Computed values

YFe2SiGe (I4mm)
functional: GGA-PBEsol
ρ: 6.693 g/cm³
average nearest-neighbor distance: 2.412 angstrom
avg. distance from Ge to its 5 NNs: 2.361 angstrom
avg. distance from Si to its 5 NNs: 2.297 angstrom

MgSiO3 post-perovskite (Cmcm), -2% uniaxial strain along [010]
functional: rigid-ion Morse (force field)
elastic strain energy: 3.823 meV atom⁻¹
σ_uniaxial (tensile > 0): -7.064 GPa

trigonal InGaN2 (P3m1), at 1.5 GPa
functional: r2SCAN meta-GGA
remark: without LO-TO splitting
highest optical phonon frequency at Γ: 670 cm^-1

SnSc2Te4 (R-3m)
functional: rVV10
volume per atom: 31.7 Å³/atom